crystal; case; theory; remark; result
pristine p(2×2)-reconstructed Ge(100) with buckled dimers; "surface Ge atom (bonded to 3 Ge, and to Al of the adsorbate; 0.3 Å below the adsorbate-free surface's top heavy atom) beside intact adsorbed AlMe2Cl, θ = 0.78 nm⁻²"; r²SCAN+rVV10; at best metastable, as a reacted form is lower; "min. Ge-Ge bond distance 2.47 Å; maximum bond distance r_max(Ge–Ge) 2.49 Å; d(Ge–Al_ads) 2.56 Å"
amorphous oxide of In and Zn in the atomic ratio 1:3; "O atom (bonded to 1 In and 3 Zn; to 2 In and 2 Zn without the defect; 3.20 Å from the defect) at an O vacancy holding one H (charge +1; as H on metal; the missing O was bonded to 1 In and 3 Zn; nearest metals Zn at 2.0 Å, Zn at 2.1 Å, In at 2.4 Å, Zn at 2.8 Å and Zn at 3.4 Å)"; r²SCAN; "such values missed their lab check; a learned potential made the glass"; "C_Q (e²qQ/h) of ¹⁷O -1.64 MHz; η_Q 0.38"